## low quartz (SiO2), Be replacing Si, lowest-energy structure taken separately for each charge
HSEsol results
remark: the spin is unsure; depends on the cell's size; not checked against measurements
lowest principal elastic dipole moment at charge 0 (positive sign: defect expands the lattice): -8.6 eV
second-largest principal component of the elastic dipole tensor for charge state 0 (positive if the defect expands the lattice): 4.1 eV
maximum eigenvalue of the elastic dipole tensor P_ij for q = 0 (positive = expansive): 9.1 eV

## am-InGaZnO4, O atom (bonded to 1 In, 1 Ga and 1 Zn; 2.85 Å from the defect) at interstitial H (charge -1; as H on metal; nearest metals Ga at 1.8 Å, In at 2.0 Å, Zn at 2.3 Å, Ga at 2.9 Å and In at 3.2 Å)
r2SCAN results
remark: not checked against measurements; a learned potential made the glass; usually not the lowest form at this charge; includes a lasting rearrangement of the glass; without the cell's charged background, about 0.2 eV higher per unit of positive charge; with the core hole its sign may differ
initial-state O 1s binding energy relative to the average for oxygen in the defect-free film: -0.23 eV
initial-state oxygen 1s core-electron binding energy minus that of the same atom without the defect: -0.23 eV